DFT results

TASK gives interstitial H near the interface of amorphous ZrO2 on amorphous Al2O3 (5.8 Å into the amorphous ZrO2 from interface 2, bonded to 1 O at charge +1, bonded to 2 Zr at charge -1) (remark: one site in one model; the H stays a proton, with its electrons on the stack's own atoms; its depth differs with its charge; the same calculation in HSE06 missed its lab check) a spacing of the (q/q−1) and (q+1/q) charge transition levels, U_eff = ε(q/q−1) − ε(q+1/q), at q = 0 of -2.36 eV.
r2SCAN ΔSCF on r2SCAN+rVV10 geometries gives an O atom (bonded to H and C, and to 2 Ta of the surface) of intact adsorbed EtOH on clean Ta(110) (coverage 0.81 per nm²) (remark: at best metastable, as a reacted form is lower) an O 1s BE (vs. EF, one-point calibration to experiment) of 533.74 eV.
transition-state theory on RPBE//r2SCAN+rVV10 gives the reaction AsHC(CH3)3* → AsH* + H* + CH2C(CH3)2(g) (β-hydride elimination; the group's β H atom goes to a surface P atom that is bonded to its site) at two bonded surface atoms (Ga-AsHC(CH3)3 and P-H) on otherwise clean GaP(110) surface (1.25 nm² cell) (remark: not checked against measurements; a lower path may exist) a log10 k (k in s⁻¹) at 400 °C of -1.3, a log10 k (k in s⁻¹) at 550 °C of 1.7 and a log10 k (k in s⁻¹) at 700 °C of 3.8.
r²SCAN gives an O atom (neighbours Zn at 1.95 Å (which has 4 O), In at 2.06 Å (5 O), In at 2.13 Å (4 O); 2.65 Å from the defect) at an O vacancy holding two H (charge 0; as two H on metals; the missing O was bonded to 2 In and 2 Zn; nearest metals Zn at 1.9 Å, In at 2.4 Å, Zn at 2.6 Å, In at 2.8 Å and Zn at 3.0 Å) in amorphous indium-zinc oxide (1:2 In:Zn) (remark: such values missed their lab check; a learned potential made the glass; the sign means little, as η is near 1) a ¹⁷O C_Q of 3.60 MHz and an electric field gradient asymmetry parameter of 0.92.